According to PET-OMat-S (machine-learned potential), CaIn4NaNi4 (#2) has an enthalpy of formation of -0.14 eV/atom.
At the DFT-LDA level, Al3Cu8 (#12) (remark: doubtful: it includes the strain energy of another functional's geometry) shows an enthalpy of formation of -0.22 eV/atom.
At the HSE06 hybrid DFT level, HfTa5W6 (#71) (remark: doubtful: it includes the strain energy of another functional's geometry) shows an enthalpy of formation of -0.01 eV/atom.
According to MACE-MPA-0 (machine-learned potential), LaP2Y (#166) has an enthalpy of formation of -1.61 eV/atom.
At the DFT (PBEsol) level, HfTi3In2Al2 (I4mm) shows an enthalpy of formation of -0.32 eV/atom.
According to HSE06 hybrid DFT, Al8AsP3Sb4 (C2) has an enthalpy of formation of -0.46 eV/atom.
At the DFT-LDA level, Ag2Au2Mg3 (#166) (remark: doubtful: it includes the strain energy of another functional's geometry) shows an enthalpy of formation of -0.42 eV/atom.
At the BEEF-vdW level, CoHf6In2 (#189) shows an enthalpy of formation of -0.18 eV/atom.
At the DFT-LDA level, In2PSb (#38) (remark: doubtful: it includes the strain energy of another functional's geometry) shows an enthalpy of formation of 0.04 eV/atom.
According to DFT (PBEsol), AuCl2K (#194) has an enthalpy of formation of -1.07 eV/atom.
At the r2SCAN+rVV10 level, a sheet of Ni2Se3S (C2/m) (1 layer) (remark: doubtful: it includes the strain energy of another functional's geometry) shows an enthalpy of formation of -0.26 eV/atom.
At the r2SCAN meta-GGA level, AgScSn (#186) shows an enthalpy of formation of -0.51 eV/atom.
According to DFT-LDA, Br3K2Rb (#1) has an enthalpy of formation of -2.08 eV/atom.
At the HSE06 hybrid DFT level, TiPdZn2 (F-43m) (remark: doubtful: it includes the strain energy of another functional's geometry) shows an enthalpy of formation of -0.45 eV/atom.
According to PET-OMat-S (machine-learned potential), Ca2Ga7SrZn2 (#166) has an enthalpy of formation of -0.37 eV/atom.
At the r2SCAN+SOC level, In2Ir2Sr (#139) (remark: doubtful: it includes the strain energy of another functional's geometry) shows an enthalpy of formation of -0.41 eV/atom.